First-principles data

Task: estimate the PW91 result for the (11-20) surface of CuPt-ordered InGaAs2 in R3m (4.2 Å film) (remark: doubtful: it includes the strain energy of another functional's geometry).
Answer: γ_surf 0.4 J/m^2